Compound	Case	Functional	Remark	Result
InSb/CdSeTe (68.75% Te) heterojunction on a (110) InSb substrate	-	HSE06+SOC	this method failed a lab check: barrier for electrons	conduction-band offset (second layer minus the first layer) 0.117 eV
R-3m Bi(0001) on Pnma Bi2S3(100)	-	r2SCAN+rVV10	this method failed a lab check: work of separation	work of separation 0.31 J/m2
I-42m NiSi3P4(101) on top of Pnna BiTaO4(010)	-	r2SCAN+rVV10	-	work of separation 1.30 J/m2; shortest interatomic distance across the interface 1.61 Å; interfacial dipole 1.87 eV
I4/mcm Mo5Si3(101) on top of P6/mmm NbAu2(10-10)	-	r2SCAN+rVV10	-	work of separation 5.10 J/m2; shortest interatomic distance across the interface 2.45 Å; ΔΦ (film relative to the substrate) 0.42 eV
Pb_Ge at the GaAs/Ge(110) heterointerface	1.46×10¹⁴ per cm²	DFT-HSE06	-	E_seg (from bulk Ge) -0.09 eV; shift in band alignment of GaAs with respect to germanium 0.05 eV
a-Sc0.9Hf0.1O1.55 on Si	-	r2SCAN with hybrid band edges	a learned potential made the glass; this method failed its lab check	conduction-band offset (insulator minus the semiconductor) 1.532 eV; valence-band offset (semiconductor minus the insulator) 3.198 eV
InAsP (81.25% P)/InAsP (56.25% P) heterojunction on a (001) InP substrate	-	HSE06+SOC	-	conduction-band offset (second layer minus the first layer) -0.112 eV; valence-band offset (first layer minus the second layer) -0.158 eV; calculated band gap of the first layer 1.166 eV; calculated band gap of the second layer 0.896 eV
RuGa on In2AsP(001)	-	DFT-r2SCAN	-	γ_int 0.57 J/m2
Pnma GdScO3(001)/R-3m Ba3Nb2O8(01-12)	-	r2SCAN+rVV10 with HSE06 band edges	4f levels left out	valence-band offset (film minus the substrate) 0.82 eV; conduction-band offset (film minus the substrate) 0.91 eV
F-43m ZnS(110) on top of Ia-3 Lu2O3(110)	-	r2SCAN+rVV10	-	work of separation 1.53 J/m2; shortest interatomic distance across the interface 1.94 Å; interfacial dipole 2.66 eV
I-42d AgInS2(110)/I-42d CuGaSe2(110)	-	r2SCAN+rVV10 with dielectric-dependent hybrid r2SCAN band edges	not checked against measurements	valence-band offset (film minus the substrate) -0.85 eV; conduction-band offset (film minus the substrate) -0.41 eV
NbB/c-BN(001) Schottky contact	-	r2SCAN with HSE06 band edges	this method failed its lab check	n-SBH 2.66 eV; p-SBH 3.12 eV
P42/mnm SnO2(101)/I41/a BaWO4(101)	-	r2SCAN+rVV10 with HSE06 band edges	-	valence-band offset (film minus the substrate) 0.26 eV; conduction-band offset (film minus the substrate) -3.10 eV
Fm-3m TbTe(100) on Cc Cu2GeS3(010)	-	r2SCAN+rVV10	-	shortest interatomic distance across the interface 2.63 Å; interfacial dipole -1.45 eV
C2/m Ni3Sn4(100) on Im-3m Nb(100)	-	r2SCAN+rVV10	-	work of separation 4.02 J/m2; shortest interatomic distance across the interface 2.42 Å; ΔΦ (film relative to the substrate) 0.58 eV
In0.625Ga0.375As0.75Sb0.25/InAlSb (25% In) heterojunction on a (001) GaSb substrate	-	HSE06+SOC	-	conduction-band offset (second layer minus the first layer) 1.262 eV; valence-band offset (first layer minus the second layer) -0.098 eV; calculated band gap of the first layer 0.098 eV; calculated band gap of the second layer 1.262 eV